CsCl-type CoAl, Mn_Al, 1 out of 16 by LDA (remark: doubtful: it includes the strain energy of another functional's geometry) => substitution energy 1.77 eV
ordered In0.2Al0.8P0.4As0.6 (Imm2, no. 44), Sn_Al (site 1 of 4), 1 out of 12 by mBEEF (remark: doubtful: it includes the strain energy of another functional's geometry) => substitution energy 2.41 eV
Sc2MnS4 (C2/m), As substituting for S (4-fold site), 1 in 16 by PBEsol => substitution energy 2.43 eV
L12 CrPt3 (Pm-3m), Cu substituting for Cr, 1 in 8 by SevenNet-l3i5 (machine-learned potential) => substitution energy 0.39 eV
Ga7N2P2As3 (P1, no. 1), O_N (site 2 of 2), 1 out of 4 by r²SCAN (remark: doubtful) => substitution energy -1.80 eV
Ba11Sr3 (C2/m), La substituting for Sr (12-fold site), 1 in 6 by HSE06 => substitution energy 0.64 eV
Rb2MnCl4 (I4/mmm, no. 139), I_Cl (next to 1 Mn), 1 out of 16 by PET-OMat-S (machine-learned potential) => substitution energy 1.12 eV
Cu2PS4 (I-42m, no. 121), Se_P, 1 out of 8 by LDA (remark: doubtful: it includes the strain energy of another functional's geometry) => substitution energy 2.33 eV